Calculated properties

Within PBEsol on HSE06 geometries, an Ag dopant on an Al site in wurtzite aluminium nitride (P63mc) (charge +1, spin 3/2, about C3v symmetry, nucleus: Al with 4 N at 1.88 to 1.89 Å, 3.14 Å from the atom with the most spin, mean of 3 alike) is found to have a ²⁷Al quadrupolar coupling constant of 3.12 MHz and a ∫(ρ↑ − ρ↓) dV over the atom's Voronoi cell of 0.005 electrons.
Within HSE06, Ga on Al's site next to interstitial H in alpha-Al2O3 (R-3c) (charge 0, spin 1/2, about C3 symmetry, nucleus: Al with 6 O at 1.89 to 1.96 Å and 1 H at 1.96 Å, 1.96 Å from the atom with the most spin) (remark: this charge is never the stable one) is found to have a ²⁷Al quadrupolar coupling constant of 0.65 MHz, a ∫(ρ↑ − ρ↓) dV over the atom's Voronoi cell of 0.001 electrons, a s-orbital spin population in the atom's PAW sphere of -0.003 electrons, a p contribution to the site's PAW-sphere spin magnetisation of -0.002 electrons and an atomic d spin population ρ_d (PAW sphere) of 0.004 electrons.